Simulation summary

Ti2Cr2C3 in C2/m, monoclinic | DFT (LDA) (remark: doubtful: it includes the strain energy of another functional's geometry) | energy of formation: -0.59 eV/atom
(110) CaSc4Ga5 surface in P4/mmm, tetragonal, 9.5 Å thick layer | DFT-r2SCAN | density of states within about 0.2 eV of the Fermi level: 0.552 states/eV per atom
Ta8Zn, (110)-oriented film, ~14 Å thick | HISS | calculated band gap: 0.00 eV
(010) GeSiCSn surface in Pmm2, orthorhombic, 9.4 Å thick layer | DFT-r2SCAN | density of states within about 0.2 eV of the Fermi level: 0.309 states/eV per atom
Sc3C in R-3m, (11-20) surface, 9.8 Å film | DFT-HSE06 | work function: 3.00 eV
VMo2NbS8 in Cm, neutral H interstitial, 24-atom cell | vdW-DF-C09 | density of states within about 0.4 eV of the Fermi level: 0.429 states/eV per atom
(001) CaCu4P2 surface in P42/mnm, tetragonal, 5.6 Å thick layer | DFT-HSE06 | calculated band gap: 0.00 eV
ZrV2O7 in Pa-3, W substituting for Zr, 1 in 4 | DFT-r2SCAN | lattice constant a: 8.839 Å | mean distance from the doped site to its 6 nearest neighbours: 1.920 Å | change in volume per atom: -2.501 %